DFT results

HSE06 gives neutral antisite In on the P sublattice (site 3 of 4) in In₆GaP₄As₃ (P1) (28-atom simulation cell) (remark: doubtful) a net spin moment of the cell of 0.500 μB and a largest spin moment on one atom of 0.065 μB.

r2SCAN gives a Sb-for-Te substitution in MnZn₃Te₄ (manganese zinc telluride) (P-42m) (1-in-16 replacement) (remark: doubtful) a net spin moment of the cell of 0.923 μB.

PBEsol predicts that a Sr-for-La substitution (6-fold site) in La₃NbO₇ (lanthanum niobium oxide) (C222₁) (with 8.33% strontium) has a net spin moment of the cell of 0.917 μB and a largest spin moment on one atom of 0.111 μB.

PBEsol gives a Ta-for-Mo substitution in MgMoF₆ (magnesium molybdenum fluoride) (R-3) (1-in-4 replacement) a net spin moment of the cell of 7 μB and a largest spin moment on one atom of 1.425 μB.